Computed values

We ran DFT-HSE06 on neutral interstitial hydrogen in HfTa3C2 in #194 (48-atom cell, chemical potentials of the pure elements) (remark: doubtful: it includes the strain energy of another functional's geometry) and found that its defect formation energy is -0.9 eV.

When a neutral missing palladium atom (site 3 of 5) in NbPd14Zn in #123 (32-atom cell, chemical potentials of the pure elements) is calculated with r²SCAN+D3(BJ)-ATM, the defect formation energy is 1.7 eV.

When a neutral Bi-on-Mg antisite (site 3 of 5) in Mg14InBi in P4/mmm (32-atom cell, from the pure elements) is calculated with AM05 (remark: doubtful: it includes the strain energy of another functional's geometry), the defect formation energy is 0.1 eV.

When a neutral missing indium atom (next to 2 As and 2 P) in In5P2AsSb2 in #8 (30-atom cell, chemical potentials of the pure elements) is calculated with r²SCAN+SOC (remark: doubtful: it includes the strain energy of another functional's geometry), the defect formation energy is 3.9 eV.

We ran DFT-HSE06 on a neutral missing phosphorus atom in YCuP in #194 (24-atom cell, chemical potentials of the pure elements) (remark: doubtful: it includes the strain energy of another functional's geometry) and found that its defect formation energy is 4.3 eV.

When neutral interstitial hydrogen in BaRh2Si9 in #2 (48-atom cell, chemical potentials of the pure elements) is calculated with PET-OMAD-S (machine-learned potential), the defect formation energy is 0.5 eV.

We ran revTPSS on a neutral In-on-Sc antisite in ScInAl in P-6m2 (36-atom cell, from the pure elements) (remark: doubtful: it includes the strain energy of another functional's geometry) and found that its defect formation energy is 1.9 eV.

We ran DFT-PBEsol on a neutral native boron interstitial in Ba2SrPt7B2 in #12 (36-atom cell, chemical potentials of the pure elements) and found that its defect formation energy is 1.4 eV.

We ran AM05 on neutral magnesium on the palladium site (5-fold site) in Sr2MgPd3Ge4 in #115 (30-atom cell, chemical potentials of the pure elements) (remark: doubtful: it includes the strain energy of another functional's geometry) and found that its defect formation energy is 1.2 eV.

We ran rev-vdW-DF2 on a neutral Pd vacancy (site 3 of 5) in Pd12AuIn3 in P4/mmm (32-atom cell, from the pure elements) (remark: doubtful: it includes the strain energy of another functional's geometry) and found that its defect formation energy is 1.1 eV.

We ran MS0 on a neutral native sulfur interstitial in rubidium hydrosulfide in #63 (24-atom cell, chemical potentials of the pure elements) (remark: doubtful: it includes the strain energy of another functional's geometry) and found that its defect formation energy is 0.5 eV.

We ran DFT-HSE06 on neutral platinum on the tungsten site (next to 4 Ni and 8 W) in W6PtNi in #123 (32-atom cell, chemical potentials of the pure elements) (remark: doubtful: it includes the strain energy of another functional's geometry) and found that its defect formation energy is -1.1 eV.

We ran DFT-PBEsol on neutral magnesium on the copper site in MgScCuZn in #216 (32-atom cell, chemical potentials of the pure elements) and found that its defect formation energy is 0.6 eV.

We ran DFT-PBEsol on neutral interstitial nitrogen in Nb3MoCo8 in #156 (36-atom cell, chemical potentials of the pure elements) and found that its defect formation energy is -0.3 eV.

When neutral interstitial hydrogen in Nb2Ti3C5 in #12 (30-atom cell, chemical potentials of the pure elements) is calculated with r²SCAN+SOC (remark: doubtful: it includes the strain energy of another functional's geometry), the defect formation energy is 1.3 eV.

We ran r²SCAN+rVV10 on a neutral missing sulfur atom (site 1 of 2) in CsScS2 in #160 (28-atom cell, chemical potentials of the pure elements) and found that its defect formation energy is 4.9 eV.